First-principles data

We ran r2SCAN-D4//ωB97X-D3(BJ) on the gas-phase dissociative electron attachment e⁻ + Rh(acac) → Rh⁻ + acac (acac: acetylacetonato) (remark: not checked against measurements; a ground state's spin is unsure; an atom's spin-orbit lowering may be too small) and found that its thermochemical threshold energy at 0 K is 2.39 eV.